Calculated properties

Q: What does r2SCAN ΔSCF give for a Ga atom (with a share of the trapped electrons; neighbours O at 1.85, 1.86 and 1.97 Å; nearest metal Ga at 2.67 Å; 1.67 Å from the defect) at an O vacancy (charge 0; the missing O was bonded to 2 Ga and 1 Zn; nearest metals Ga at 1.6 Å, Ga at 1.7 Å, Zn at 2.6 Å, Ga at 3.3 Å and Zn at 3.5 Å) in a-InGaZnO4 (low density, 5.24 g/cc) (remark: not checked against measurements; a learned potential made the glass)?
A: The Ga 2p XPS binding energy shift vs. the mean over Ga atoms in the defect-free film is -0.25 eV.